## SnPbSe<sub>2</sub> (tin lead selenide) in P4/mmm, No. 123
PBE results
remark: doubtful: the cell and its end members may not have kept one structure
formation energy referenced to the Fm-3m phases of SnSe and PbSe: 5.188 meV/atom

## Sn3PbSe4 in Pm-3m
WC results
remark: doubtful: it includes the strain energy of another functional's geometry
formation energy referenced to the Fm-3m phases of SnSe and PbSe: 4.240 meV/atom